CdBr2 sublimation, layered structure, space group R-3m, 1 formula unit per primitive cell | PBE0-D4//rev-vdW-DF2 (remark: the same calculation in rev-vdW-DF2 missed its lab check on differences between like compounds; the volume may be wrong, to judge by measurements) | static sublimation energy (no vibrations): 171.2 kJ/mol | sublimation enthalpy at 298 K: 167.7 kJ/mol | D4 dispersion part of the static sublimation energy: 70.0 kJ/mol
solid Fe(C16H28P)2 (C16H28P has SMILES CCCc1[p-]c(CCC)c(CCC)c1CCC), molecular crystal, P21/c, Z = 4 (primitive cell), ordered model of the disordered structure | r²SCAN+rVV10//rev-vdW-DF2 (remark: the same calculation in rev-vdW-DF2 missed its lab check on differences between like compounds) | static sublimation energy (no vibrations): 184.7 kJ/mol | sublimation enthalpy at 298 K (estimated as the static energy minus 2RT): 179.7 kJ/mol
solid C18H54AsN3Si6 (SMILES C[Si](C)(C)N([As](N([Si](C)(C)C)[Si](C)(C)C)N([Si](C)(C)C)[Si](C)(C)C)[Si](C)(C)C), molecular crystal, space group P21/c, 4 formula units per primitive cell, an ordered model of a disordered crystal | PBE0-D4//rev-vdW-DF2 (remark: the same calculation in rev-vdW-DF2 missed its lab check on differences between like compounds) | static sublimation energy (no vibrations): 114.8 kJ/mol | sublimation enthalpy at 298 K (estimated as the static energy minus 2RT): 109.8 kJ/mol | D4 dispersion part of the static sublimation energy: 139.5 kJ/mol
solid Ni(C14H20Si2) (C14H20Si2 has SMILES C[Si](C)(c1ccc[cH-]1)[Si](C)(C)[c-]1cccc1), P21/c molecular crystal with 8 formula units in the primitive unit cell | r²SCAN-D4//rev-vdW-DF2 (remark: the same calculation in rev-vdW-DF2 missed its lab check on differences between like compounds) | static sublimation energy (no vibrations): 101.6 kJ/mol | sublimation enthalpy at 298 K (estimated as the static energy minus 2RT): 96.7 kJ/mol | D4 dispersion part of the static sublimation energy: 67.0 kJ/mol
solid Ir(C8H13O3)3 (C8H13O3 has SMILES CC([O-])=CC(=O)OC(C)(C)C), molecular crystal, space group P21/c, Z = 4 in the primitive cell, hypothetical structure based on the Fe analogue | rev-vdW-DF2 (remark: this method missed its lab check on differences between like compounds; this functional's sublimation energies depend on the pseudopotentials) | static sublimation energy (no vibrations): 160.7 kJ/mol | sublimation enthalpy at 298 K (estimated as the static energy minus 2RT): 155.7 kJ/mol | energy to separate the crystal into unrelaxed molecules: 173.5 kJ/mol | energy change of a free molecule on relaxing from its shape in the crystal: -12.9 kJ/mol
solid C8H18Cl2N2Sb2 (SMILES CC(C)(C)[N]1[Sb]2([Cl])=[Sb]1([Cl])[N]2C(C)(C)C), P21/c molecular crystal with 12 formula units in the primitive unit cell | r²SCAN+rVV10//rev-vdW-DF2 (remark: the same calculation in rev-vdW-DF2 missed its lab check on differences between like compounds; the crystal's bond lengths may be wrong, to judge by measurements; the molecule's bonding changes as it leaves the crystal; the crystal's structure is less sure, from a coarse mesh) | static sublimation energy (no vibrations): 111.3 kJ/mol | sublimation enthalpy at 298 K (estimated as the static energy minus 2RT): 106.3 kJ/mol
solid Zr(C7H15N2O)4 (C7H15N2O has SMILES CCN(C)C([O-])=NC(C)C), molecular crystal, space group P21/c, Z = 4 in the primitive cell, hypothetical structure based on the Hf analogue | r²SCAN-D4//rev-vdW-DF2 (remark: the same calculation in rev-vdW-DF2 missed its lab check on differences between like compounds) | static sublimation energy (no vibrations): 157.0 kJ/mol | sublimation enthalpy at 298 K (estimated as the static energy minus 2RT): 152.1 kJ/mol | D4 dispersion part of the static sublimation energy: 109.9 kJ/mol
solid C3H6NSb (SMILES [CH3][Sb]([CH3])[C]#N), C2/c molecular crystal with 4 formula units in the primitive unit cell | r²SCAN-D4//rev-vdW-DF2 (remark: the same calculation in rev-vdW-DF2 missed its lab check on differences between like compounds) | static sublimation energy (no vibrations): 83.8 kJ/mol | sublimation enthalpy at 298 K: 79.3 kJ/mol | D4 dispersion part of the static sublimation energy: 30.3 kJ/mol